First-principles data

crystal	symmetry	system	functional	remark	smallest-magnitude principal value of the ²⁹Si hyperfine tensor [MHz]	²⁹Si hyperfine parameter A2 (principal values ordered by magnitude) [MHz]	²⁹Si A-tensor eigenvalue of greatest magnitude [MHz]
α-quartz silicon dioxide	No. 154	Cd dopant on a Si site, charge +1, spin 3/2, about C1 symmetry, nucleus: Si with 4 O at 1.59 to 1.67 Å, 4.01 Å from the atom with the most spin	hybrid DFT (HSE06)	a lower, rearranged state exists; the isotropic part lacks core polarization	11.7	12.6	13.0
4H-silicon carbide	-	Tc dopant on a Si site, 4H polytype, charge 0, spin 1/2, on the quasi-cubic site of Si, about C1 symmetry, nucleus: Si with 4 C at 1.88 to 1.90 Å, 3.04 Å from the atom with the most spin	hybrid DFT (HSE06)	the isotropic part lacks core polarization	-17.6	-18.1	-23.1
hafnium orthosilicate	No. 141	defect pair of a H interstitial and a B dopant on a Si site, charge -1, spin 1/2, about C1 symmetry, nucleus: Si with 4 O at 1.65 to 1.69 Å, 2.49 Å from the atom with the most spin	hybrid DFT (HSE06)	this charge is never the stable one; the isotropic part lacks core polarization	-88.2	-88.3	-135
diamond cubic Si	Fd-3m	Se on Si's site next to Te on Si's site, charge +1, spin 1/2, about C3v symmetry, nucleus: Si with 3 Si at 2.33 to 2.34 Å and 1 Se at 2.41 Å, with the most spin, mean of 3 alike	hybrid DFT (HSE06)	probably depends on the cell's size; sensitive to the k-mesh; the isotropic part lacks core polarization	-11.7	-11.9	-43.7